Crystal  Symmetry  Functional  Result
UCuPO  P4/nmm, tetragonal  DFT (r2SCAN)  spacing between the uppermost valence band and the next one of like spin 0.17 eV
KNiPdBr6  C2  r²SCAN+U+rVV10  spacing between the uppermost valence band and the next one of like spin 0.78 eV
Ba₂FeInO₅  Imma, orthorhombic  r²SCAN+U  spacing between the uppermost valence band and the next one of like spin 0.00 eV
FeP3O9  P-1  r²SCAN+U  spacing between the uppermost valence band and the next one of like spin 0.00 eV
C2H14Cl2CuN10O14  P-1  r²SCAN+rVV10  spacing between the uppermost valence band and the next one of like spin 0.56 eV; energy offset to the valence-band maximum of the other spin channel 0.10 eV
Ba₃OsN₃  P6₃/m, hexagonal  DFT (r2SCAN)  spacing between the uppermost valence band and the next one of like spin 0.00 eV
LaCuFeO₄(O₂)  P1, triclinic  r²SCAN+U  spacing between the uppermost valence band and the next one of like spin 0.02 eV
Ba₃IrO₆  P4/mnc, tetragonal  DFT (r2SCAN)  spacing between the uppermost valence band and the next one of like spin 0.00 eV
TlAgMnI₄  I4̄, tetragonal  r²SCAN+U+rVV10  spacing between the uppermost valence band and the next one of like spin 0.10 eV
LaFeO3  P4mm  r²SCAN+U  spacing between the uppermost valence band and the next one of like spin 0.00 eV
GdAuTe2  P-421m  r²SCAN+rVV10  spacing between the uppermost valence band and the next one of like spin 0.00 eV
Sr₂HoOsO₆  C2/m, monoclinic  DFT (r2SCAN)  spacing between the uppermost valence band and the next one of like spin 0.22 eV
Be₃Mn₄Si₃O₁₂Se  P4̄3n, cubic  r²SCAN+U  spacing between the uppermost valence band and the next one of like spin 0.00 eV
Na₂Pb₃UTe₆  C2/m, monoclinic  r²SCAN+rVV10  spacing between the uppermost valence band and the next one of like spin 0.27 eV
TlCr(SeO₄)₂  P3̄, trigonal  DFT (r2SCAN)  spacing between the uppermost valence band and the next one of like spin 0.16 eV
Sr₃IrO₆  P2₁/c, monoclinic  DFT (r2SCAN)  spacing between the uppermost valence band and the next one of like spin 0.05 eV